First-principles data

Within HISS, the CoTi4(100) surface (space group #87) (3.5 Å film) is found to have a work function φ of 3.57 eV.
Within GGA-PBEsol, the PtRhMnMg(110) surface (space group #216) (6.5 Å film) is found to have a work function φ of 4.47 eV.
the AlCo2Zr2(100) surface (space group #127) (6.9 Å film) was studied in SOGGA, where its work function φ equals 3.53 eV.
Within GGA-PBEsol, a (10-10)-oriented film of ZnPtSr (about 12 Å thick (on the ordered crystal's own axes), with La for the outermost Sr) is found to have a work function φ of 2.61 eV.
the CoCr(001) surface (space group #51) (12.9 Å film) was studied in r²SCAN, where its work function φ equals 4.29 eV.
Within GGA-PBEsol, the (100) surface of Y3Ge2 (space group P4/mbm) (11.3 Å film) is found to have a work function φ of 3.12 eV.
Within LDA, the InRhY(10-10) surface (space group #189) (12.8 Å film) is found to have a work function φ of 3.07 eV.
Within GGA-PBEsol, the (100) surface of VMnGa (space group I4mm) (11.8 Å film) (remark: doubtful) is found to have a work function φ of 3.98 eV.
the Ni5Si(010) surface (space group #59) (10.9 Å film) was studied in WC, where its work function φ equals 4.27 eV.
A (0001) film of Ba (about 14 Å thick) was studied in r²SCAN, where its work function φ equals 2.40 eV.
Within GGA-PBEsol, a (001)-oriented film of PtIr (about 8 Å thick, with Ni for the outermost Ir) is found to have a work function φ of 5.27 eV.
the GaReSi(110) surface (space group #129) (6.7 Å film) was studied in mTASK, where its work function φ equals 3.80 eV.
Within r2SCAN+SOC, the Ga3RhSr(100) surface (space group #107) (8.7 Å film) is found to have a work function φ of 3.40 eV.
Within r2SCAN+rVV10, the Zn6Cu2Mn(001) surface (space group #12) (11.3 Å film) (remark: not the ground state) is found to have a work function φ of 4.45 eV.
Within r2SCAN+SOC, the PdScY(10-10) surface (space group #189) (6.1 Å film) is found to have a work function φ of 2.99 eV.
Within HSE, the Sn2InPd2RhY3(110) surface (space group #38) (5.3 Å film) is found to have a work function φ of 3.59 eV.
the IrFe2(001) surface (space group #12) (17.5 Å film) was studied in r²SCAN, where its work function φ equals 4.75 eV.
the MnZr2Hf3(100) surface (space group #65) (9.7 Å film) was studied in TM, where its work function φ equals 3.96 eV.
the In2Ir2Sr(100) surface (space group #129) (4.5 Å film) was studied in r²SCAN, where its work function φ equals 3.13 eV.
A two-dimensional crystal of Nb3S4 (space group #164) (2 layers) was studied in vdW-DF3-opt2, where its work function φ equals 5.89 eV.
Within GGA-PBEsol, the CuPtNb(11-20) surface (space group #187) (10.8 Å film) is found to have a work function φ of 4.79 eV.
Within HSE, the RuNiBaGe2(100) surface (space group #119) (8.1 Å film) is found to have a work function φ of 3.43 eV.
the phi-In2Ag(100) surface (6.8 Å film) was studied in vdW-DF-cx, where its work function φ equals 3.95 eV.
A (001)-oriented film of Mn6MoTi5 (about 12 Å thick ({110} on the underlying cubic axes), with Hf for the outermost Ti) was studied in r²SCAN (remark: doubtful), where its work function φ equals 3.88 eV.